Calculated properties

compound	space group	functional	vt (polycrystal) [km/s]	θD from elastic constants [K]
tetragonal Yb₂Pd₅Pt	I4/mmm, No. 139	PET-OMat-S (machine-learned potential)	2.133	276.0
rhombohedral Hf₂Zr₂V₃Fe₃W₂	R3m, No. 160	MACE-MPA-0 (machine-learned potential)	2.303	304.1
orthorhombic HfZr₃Ti₄Al₆	Imm2, No. 44	MACE-MPA-0 (machine-learned potential)	2.886	365.6
monoclinic TiMoW₄PtAl	Pm, No. 6	MACE-MPA-0 (machine-learned potential)	2.775	369.7